Simulation summary

lithium indium fluoride (LiInF4) (Pbcn, no. 60) by r2SCAN+rVV10, averaged at 300 K -> mean hole mass 9.36 mₑ
lithium lead fluoride (Li2PbF6) (P-31m, no. 162) by r2SCAN+rVV10, averaged at 300 K -> mean hole mass 7.76 mₑ
geikielite (MgTiO3) (R-3, no. 148) by r2SCAN+rVV10, averaged at 300 K -> mean hole mass 3.97 mₑ
F5 Na1 O2 Sn2 (C2/m, no. 12) by r2SCAN+rVV10, averaged at 300 K -> mean hole mass 10.96 mₑ
tetragonal BiOCl (P4/nmm) by r2SCAN+rVV10, averaged at 300 K -> mean hole mass 1.11 mₑ
Mg1 O6 Pb2 Te1 (Fm-3m, no. 225) by r2SCAN+rVV10, averaged at 300 K -> mean hole mass 0.85 mₑ
sodium tantalum telluride (NaTaTe2) (P6_3/mmc, no. 194) by r2SCAN+rVV10, averaged at 300 K -> mean hole mass 0.59 mₑ
calcium mercury fluoride (CaHg2F6) (I4/mmm, no. 139) by r2SCAN+rVV10, averaged at 300 K -> mean hole mass 8.75 mₑ
lithium bismuth cadmium chloride (LiBiCdCl6) (P312, no. 149) by r2SCAN+rVV10, averaged at 300 K -> mean hole mass 1.76 mₑ
thallium beryllium fluoride (TlBeF5) (I-4, no. 82) by r2SCAN+rVV10, averaged at 300 K -> mean hole mass 2.49 mₑ
Br1 In1 O1 (Pmmn, no. 59) by r2SCAN, averaged at 300 K -> mean hole mass 1.12 mₑ